r2SCAN gives Ga dissolved in tetragonal molybdenum disilicide (space group I4/mmm) (Δμi ≤ 0 and vacancy E_f ≥ 0 as the only bounds on the rich limits, no limits from other compounds) (remark: not checked against measurements; may not be converged with the cell's size; this route is in doubt) an equilibrium activation energy of diffusion as an interstitial, from its most stable site (Mo-rich) of 6.17 eV and an equilibrium activation energy of diffusion as an interstitial, from its most stable site (Si-rich) of 5.46 eV.
LDA on r²SCAN+rVV10 geometries predicts that a slab model of the monoclinic HfO2 (-111) surface (P21/c, free-standing, 6 cation layers) (1 substitutional Ca (Hf site, second cation layer) and 1 V_O per 44 Å² supercell, clean slab) (remark: the same calculation in r2SCAN+rVV10 missed its lab check; includes a move of the O vacancy to the surface) has a segregation energy from the film's middle (negative if favorable) of -1.086 eV per Ca.